Simulation summary

formula & space group & system & theory & result \\
\hline
tetragonal Ga$_2$SnTe$_4$ & No. 97 & - & HSE06 & calculated smallest valence-to-conduction band separation at the same k-point 1.36 eV \\
Rb2Cu2TiSe4 & P42/mcm & - & r2SCAN+rVV10 & V/N 25 Å3/atom \\
rhombohedral Cu$_5$Zn$_2$Al$_5$ & No. 166 & - & r²SCAN & calculated energy gap 0.0 eV \\
perovskite lutetium chromite & - & temperature: 300 & r2SCAN+U & relative weight of four-phonon processes in the scattering of heat-conducting phonons at room temperature (r2SCAN+U Boltzmann transport) 10.8 %; mean free path at which the normalized cumulative κ$_{ph}$ reaches 0.5 at room temperature in r²SCAN+U BTE calculations 87.7 nm \\
RuRh3Be16Al4 & R3m & - & phonons alone in r2SCAN, at 300 K & r2SCAN electron mean free path at room temperature 19.4 nm \\
orthorhombic SrB$_2$O$_4$ (strontium metaborate) & No. 61 & - & r²SCAN & formation energy per atom -2.9 eV atom⁻¹ \\
tetragonal TaW$_3$Cu & No. 129 & - & revTPSS & magnetic moment 0.0 μB per atom \\
rhombohedral Ag$_6$Sn & No. 166 & - & r²SCAN & V/N 18 Å3/atom \\